r2SCAN+rVV10 run on tetragonal Sr₄SbAs₂ [I-42d, #122] finished: unscreened Drude plasma frequency ħω_p = 1.66 eV, energy of the lowest plasmon mode = 12.64 eV, opaque-surface solar absorptance α_sol = 71 %, luminous transmittance of a 10 nm thick film = 78 %, spectral width of the indefinite-permittivity range = 0.00 eV, average imaginary part of the interband relative permittivity (800–2500 nm) = 7.1
DFT (r2SCAN) run on tetragonal Rh₄Ga₃Ge [P4/mmm, #123] finished: unscreened Drude plasma frequency ħω_p = 5.17 eV, lowest unscreened intraband plasma energy over electric-field directions = 4.44 eV, energy of the lowest plasmon mode = 19.92 eV, opaque-surface solar absorptance α_sol = 42 %, luminous transmittance of a 10 nm thick film = 26 %, spectral width of the indefinite-permittivity range = 0.00 eV
DFT (r2SCAN) run on tetragonal GdNiBC [P4/nmm, #129] finished: unscreened Drude plasma frequency ħω_p = 3.24 eV, lowest unscreened intraband plasma energy over electric-field directions = 2.89 eV, energy of the lowest plasmon mode = 15.72 eV, opaque-surface solar absorptance α_sol = 51 %, luminous transmittance of a 10 nm thick film = 27 %, spectral width of the indefinite-permittivity range = 0.00 eV
DFT (r2SCAN) run on tetragonal NiRuGe₄ [I4/mcm, #140] finished: unscreened Drude plasma frequency ħω_p = 4.43 eV, lowest unscreened intraband plasma energy over electric-field directions = 3.78 eV, energy of the lowest plasmon mode = 18.74 eV, opaque-surface solar absorptance α_sol = 45 %, luminous transmittance of a 10 nm thick film = 29 %, spectral width of the indefinite-permittivity range = 0.00 eV
DFT (r2SCAN) run on tetragonal ZrRhPtZn [I-4m2, #119] finished: unscreened Drude plasma frequency ħω_p = 5.08 eV, lowest unscreened intraband plasma energy over electric-field directions = 2.87 eV, energy of the lowest plasmon mode = 14.09 eV, opaque-surface solar absorptance α_sol = 43 %, luminous transmittance of a 10 nm thick film = 20 %, spectral width of the indefinite-permittivity range = 0.00 eV
DFT (r2SCAN) run on pyrite-type SiP₂ [Pa-3, #205] finished: unscreened Drude plasma frequency ħω_p = 2.80 eV, energy of the lowest plasmon mode = 0.64 eV, transparency bandwidth above the plasmon resonance = 0.96 eV, opaque-surface solar absorptance α_sol = 56 %, luminous transmittance of a 10 nm thick film = 21 %, average imaginary part of the interband relative permittivity (800–2500 nm) = 0.33
DFT (r2SCAN) run on rhombohedral Pt₂AgSi₄ [R-3m, #166] finished: unscreened Drude plasma frequency ħω_p = 5.33 eV, lowest unscreened intraband plasma energy over electric-field directions = 3.09 eV, energy of the lowest plasmon mode = 18.17 eV, −ε_1/ε_2 at 633 nm = 0.28, opaque-surface solar absorptance α_sol = 42 %, luminous transmittance of a 10 nm thick film = 35 %
r2SCAN+rVV10 run on monoclinic Au₂Bi₃ [C2/c, #15] finished: unscreened Drude plasma frequency ħω_p = 4.78 eV, lowest unscreened intraband plasma energy over electric-field directions = 4.39 eV, energy of the lowest plasmon mode = 10.67 eV, −ε_1/ε_2 at 633 nm = 1.1, opaque-surface solar absorptance α_sol = 24 %, luminous transmittance of a 10 nm thick film = 21 %
DFT (r2SCAN) run on La4Pd3Cu [Pmm2] finished: unscreened Drude plasma frequency ħω_p = 4.16 eV, lowest unscreened intraband plasma energy over electric-field directions = 3.49 eV, energy of the lowest plasmon mode = 10.82 eV, −ε_1/ε_2 at 633 nm = 0.13, opaque-surface solar absorptance α_sol = 44 %, luminous transmittance of a 10 nm thick film = 34 %
DFT (r2SCAN) run on Y2CuGa [P4/mmm] finished: unscreened Drude plasma frequency ħω_p = 3.99 eV, lowest unscreened intraband plasma energy over electric-field directions = 3.88 eV, energy of the lowest plasmon mode = 13.18 eV, −ε_1/ε_2 at 633 nm = 0.13, opaque-surface solar absorptance α_sol = 45 %, luminous transmittance of a 10 nm thick film = 28 %
DFT (r2SCAN) run on orthorhombic PtGa₃ [Cmcm, #63] finished: unscreened Drude plasma frequency ħω_p = 5.35 eV, lowest unscreened intraband plasma energy over electric-field directions = 4.70 eV, energy of the lowest plasmon mode = 15.96 eV, opaque-surface solar absorptance α_sol = 38 %, luminous transmittance of a 10 nm thick film = 14 %, spectral width of the indefinite-permittivity range = 0.00 eV
DFT (r2SCAN) run on orthorhombic Sr₃Zn₂Si₃ [Cmcm, #63] finished: unscreened Drude plasma frequency ħω_p = 2.19 eV, lowest unscreened intraband plasma energy over electric-field directions = 1.43 eV, energy of the lowest plasmon mode = 12.15 eV, opaque-surface solar absorptance α_sol = 56 %, luminous transmittance of a 10 nm thick film = 30 %, spectral width of the indefinite-permittivity range = 0.10 eV
DFT (r2SCAN) run on tetragonal Rh₂AgZn₃ [P4/mmm, #123] finished: unscreened Drude plasma frequency ħω_p = 5.32 eV, lowest unscreened intraband plasma energy over electric-field directions = 4.62 eV, energy of the lowest plasmon mode = 12.40 eV, −ε_1/ε_2 at 633 nm = 0.21, opaque-surface solar absorptance α_sol = 40 %, luminous transmittance of a 10 nm thick film = 26 %
DFT (r2SCAN) run on hexagonal Y₃Mg₃PtAl₂ [P-62m, #189] finished: unscreened Drude plasma frequency ħω_p = 3.23 eV, lowest unscreened intraband plasma energy over electric-field directions = 2.55 eV, energy of the lowest plasmon mode = 12.09 eV, −ε_1/ε_2 at 633 nm = 0.40, opaque-surface solar absorptance α_sol = 40 %, luminous transmittance of a 10 nm thick film = 28 %
DFT (r2SCAN) run on Y2Cu3Ga5 [P-4m2] finished: unscreened Drude plasma frequency ħω_p = 5.32 eV, lowest unscreened intraband plasma energy over electric-field directions = 5.16 eV, energy of the lowest plasmon mode = 14.22 eV, −ε_1/ε_2 at 633 nm = 0.12, opaque-surface solar absorptance α_sol = 39 %, luminous transmittance of a 10 nm thick film = 28 %
DFT (r2SCAN) run on orthorhombic TiBiSb [Ima2, #46] finished: unscreened Drude plasma frequency ħω_p = 1.81 eV, lowest unscreened intraband plasma energy over electric-field directions = 1.64 eV, energy of the lowest plasmon mode = 17.02 eV, opaque-surface solar absorptance α_sol = 42 %, luminous transmittance of a 10 nm thick film = 14 %, spectral width of the indefinite-permittivity range = 0.00 eV
DFT (r2SCAN) run on orthorhombic IrPtGe₂ [Pmn2₁, #31] finished: unscreened Drude plasma frequency ħω_p = 3.84 eV, lowest unscreened intraband plasma energy over electric-field directions = 2.64 eV, energy of the lowest plasmon mode = 20.56 eV, opaque-surface solar absorptance α_sol = 52 %, luminous transmittance of a 10 nm thick film = 23 %, spectral width of the indefinite-permittivity range = 0.17 eV
r2SCAN+rVV10 run on 1T-MnSe₂ finished: unscreened Drude plasma frequency ħω_p = 2.82 eV, energy of the lowest plasmon mode = 20.23 eV, opaque-surface solar absorptance α_sol = 55 %, luminous transmittance of a 10 nm thick film = 29 %, spectral width of the indefinite-permittivity range = 0.00 eV, average imaginary part of the interband relative permittivity (800–2500 nm) = 16
DFT (r2SCAN) run on tetragonal YScPt₆ [P4/mmm, #123] finished: unscreened Drude plasma frequency ħω_p = 4.66 eV, lowest unscreened intraband plasma energy over electric-field directions = 4.33 eV, energy of the lowest plasmon mode = 12.38 eV, opaque-surface solar absorptance α_sol = 43 %, luminous transmittance of a 10 nm thick film = 11 %, spectral width of the indefinite-permittivity range = 0.00 eV
DFT (r2SCAN) run on orthorhombic AgGe₂SiP₄ [Fmm2, #42] finished: unscreened Drude plasma frequency ħω_p = 3.49 eV, lowest unscreened intraband plasma energy over electric-field directions = 1.45 eV, energy of the lowest plasmon mode = 17.34 eV, opaque-surface solar absorptance α_sol = 60 %, luminous transmittance of a 10 nm thick film = 41 %, spectral width of the indefinite-permittivity range = 0.71 eV
DFT (r2SCAN) run on Ca3Au [Pnma] finished: unscreened Drude plasma frequency ħω_p = 2.90 eV, lowest unscreened intraband plasma energy over electric-field directions = 2.73 eV, energy of the lowest plasmon mode = 3.96 eV, transparency bandwidth above the plasmon resonance = 0.00 eV, −ε_1/ε_2 at 633 nm = 1.2, opaque-surface solar absorptance α_sol = 29 %
DFT (r2SCAN) run on hexagonal LaZn₂Al₃ [P6/mmm, #191] finished: unscreened Drude plasma frequency ħω_p = 6.00 eV, energy of the lowest plasmon mode = 13.36 eV, −ε_1/ε_2 at 633 nm = 0.29, opaque-surface solar absorptance α_sol = 31 %, luminous transmittance of a 10 nm thick film = 16 %, spectral width of the indefinite-permittivity range = 0.00 eV
DFT (r2SCAN) run on tetragonal Sc₃GaAl₂ [P4/mmm, #123] finished: unscreened Drude plasma frequency ħω_p = 3.53 eV, lowest unscreened intraband plasma energy over electric-field directions = 3.40 eV, energy of the lowest plasmon mode = 14.49 eV, −ε_1/ε_2 at 633 nm = 0.06, opaque-surface solar absorptance α_sol = 43 %, luminous transmittance of a 10 nm thick film = 18 %
DFT (r2SCAN) run on orthorhombic ScHf₅Rh₆ [Cmmm, #65] finished: unscreened Drude plasma frequency ħω_p = 6.10 eV, lowest unscreened intraband plasma energy over electric-field directions = 5.76 eV, energy of the lowest plasmon mode = 12.31 eV, −ε_1/ε_2 at 633 nm = 0.48, opaque-surface solar absorptance α_sol = 40 %, luminous transmittance of a 10 nm thick film = 52 %